Simulation summary

At the r²SCAN level, the (0001) surface of Fe6ZrGe4 (R-3m) (19.7 Å film) (remark: not the ground state) shows a density of states within about 0.2 eV of the Fermi energy of 0.461 states/eV per atom, a spin polarisation in the vicinity of the Fermi level of -24.09 % and a highest spin moment of any atom of 2.954 μ_B.
According to optB88-vdW, a neutral Pd self-interstitial in hexagonal La₂PdCuGe₂ (P-6m2) (24-atom supercell, referenced to the pure elements) (remark: doubtful: it includes the strain energy of another functional's geometry) has an energy of formation of 0.55 eV.
At the HSE level, orthorhombic Fr₃MnO₄ (Imm2) (remark: doubtful: the cell isn't fully relaxed) shows a calculated width of the largest electronic gap close to E_F of 3.386 eV, a calculated highest occupied to lowest unoccupied eigenvalue gap of 3.386 eV and a highest spin moment of any atom of 1.652 μ_B.
According to r²SCAN+rVV10, a neutral N vacancy (6-fold site) in Ca3MnN3 (Cmcm) (56-atom cell) (remark: doubtful) has a cell spin magnetic moment of 0.994 μ_B.
According to HSE, Sc5GeS5 (C2/m) (remark: doubtful: it includes the strain energy of another functional's geometry) has an E_f of -1.94 eV atom⁻¹.
At the rVV10 level, BiTeO3I (P21/c) shows a calculated width of the largest electronic gap close to E_F of 2.110 eV and a calculated highest occupied to lowest unoccupied eigenvalue gap of 2.110 eV.
According to r²SCAN, rhombohedral MnFe₂Ni₂ (R-3m) has a density of states within about 0.2 eV of the Fermi energy of 0.766 states/eV per atom, a spin polarisation in the vicinity of the Fermi level of -62.93 % and a highest spin moment of any atom of 3.710 μ_B.
According to DFT-LDA, the (100) surface of BaScSi (P4/nmm) (9.5 Å film) (remark: doubtful: it includes the strain energy of another functional's geometry) has a surface energy per unit area of 1.11 J/m^2.
At the BEEF-vdW level, a monoclinic WPt₂Ni₂(110) slab (C2/m) (9.5 Å slab) shows a density of states within about 0.2 eV of the Fermi energy of 0.846 states/eV per atom.
According to DFT-LDA, a neutral In-site vacancy in rhombohedral CsK₂InCl₆ (R3) (40-atom supercell, referenced to the pure elements) (remark: doubtful: it includes the strain energy of another functional's geometry) has an energy of formation of 7.08 eV.
According to r²SCAN, a neutral Si-on-Se antisite (4-fold site) in tetragonal ZrTiSi₂Se₂ (P4mm) (24-atom supercell, referenced to the pure elements) has an energy of formation of 2.26 eV.
At the GGA-PBEsol level, Sb at the Sn position (site 2 of 3) in monoclinic CaPd₆Sn₆ (C2/m) (substituted fraction x = 1/12) shows a density of states within about 0.4 eV of the Fermi energy of 0.415 states/eV per atom.
According to r²SCAN, the (100) surface of Au3Ag4Sn2 (C2/m) (8.9 Å film) (remark: doubtful) has a density of states within about 0.2 eV of the Fermi energy of 0.275 states/eV per atom.
According to r²SCAN, a trigonal Pb₂SnSSe₂(11-20) slab (P-3m1) (8.5 Å slab) has an electron affinity of 3.37 eV.
According to HISS, a cubic Mg₂Sc₆N(111) slab (Fm-3m) (10.4 Å slab) has a density of states within about 0.2 eV of the Fermi energy of 0.806 states/eV per atom.
At the SOGGA level, the (11-20) surface of NaYTl2Cl6 (R-3) (3.8 Å film) shows an ionization potential (IP) of 6.30 eV.
At the r²SCAN level, a slab model of the (001) surface of NiGaO₃ (thickness ≈ 9 Å, indexed as {0001} in the underlying hexagonal cell, Al substituted for the outermost Ga) shows an electron affinity of 5.17 eV.
According to vdW-DF-C09, a monoclinic Pd₄AuIn(100) slab (C2/m) (16.8 Å slab) (remark: doubtful: it includes the strain energy of another functional's geometry) has a surface energy per unit area of 2.00 J/m^2.
At the r²SCAN level, a neutral Zr-on-Ti antisite (site 1 of 2) in rhombohedral ZrTi₄N₂ (R-3m) (28-atom host supercell) shows an average outward movement of the atoms coordinating the defect site of 0.066 Å and a maximum atomic displacement in the host lattice of 0.076 Å.
At the r²SCAN level, monoclinic Rb₄Na₂BiAs (C2/m) shows a G_H of 8.07 GPa, a Hill-averaged Young's modulus of 20.19 GPa, a highest zone-center phonon frequency of the computed cell of 148.8 cm-1, an enthalpy of mixing ΔH_mix from the P63/mmc end members Rb₂NaBi and Rb₂NaAs of 9.065 meV/atom, a Hill-averaged Poisson ratio of 0.251 and a v_L (polycrystal) of 2.630 km/s.
At the HISS level, Sc3Cu4Ge4 (Immm) shows a density of states within about 0.4 eV of the Fermi energy of 0.171 states/eV per atom.
At the r²SCAN+D3(BJ) level, a sheet of BiSbSe3 (Pmn21) (3 layers) shows a harmonic mean of the directional hole effective masses of 0.669 m_e.
According to r²SCAN, monoclinic Y₂Nb₃C₄ (C2/m) has a density of states within about 0.4 eV of the Fermi energy of 0.317 states/eV per atom.
At the MVS level, MnRh2Al (Fm-3m) shows a density of states within about 0.2 eV of the Fermi energy of 0.552 states/eV per atom, a mean magnitude of the group velocity on the Fermi surface of 3.689 10⁵ m/s, a spin polarisation in the vicinity of the Fermi level of 49.17 % and a highest spin moment of any atom of 3.811 μ_B.
At the HISS level, rhombohedral LaOH (R-3m) shows a calculated E_gap of 4.62 eV.
At the mBEEF level, Cr substituting for V in V2CS (P63/mmc) (1 in 16) (remark: doubtful) shows a density of states within about 0.4 eV of the Fermi energy of 0.607 states/eV per atom, a spin polarisation in the vicinity of the Fermi level of 3.98 %, a cell spin magnetic moment of 2.864 μ_B and a highest spin moment of any atom of 2.314 μ_B.
At the SevenNet-0+D3(BJ) (machine-learned potential) level, S at the Se position in trigonal InGa₃Te₃Se (P3m1) (substituted fraction x = 1/4) shows a substitutional energy of -0.14 eV.
According to r²SCAN+D3(BJ), tetragonal Sc₂GaSn₃ (I4₁/amd) has a mean atomic volume of 21.6 Å³/atom.
At the GGA-PBEsol level, Mn at the Ga position in tetragonal CrPt₆Ga (P4/mmm) (substituted fraction x = 1/4) shows a density of states within about 0.4 eV of the Fermi energy of 0.921 states/eV per atom, a spin polarisation in the vicinity of the Fermi level of 45.15 %, a cell spin magnetic moment of 13.86 μ_B and a highest spin moment of any atom of 3.791 μ_B.
According to DFT-LDA, Al at the Zn position in rhombohedral CaAu₂Zn₂Ga₂ (R-3m) (substituted fraction x = 1/8) has a density of states within about 0.4 eV of the Fermi energy of 0.370 states/eV per atom.
According to r²SCAN, orthorhombic Ta₆MnFeIr₈ (Immm) has a magnetization M of 0.26 μB/atom.
At the DFT-LDA level, monoclinic SrFeO₂Cl (C2/m) (remark: not the ground state; doubtful: it includes the strain energy of another functional's geometry) shows an E_f of -2.27 eV atom⁻¹.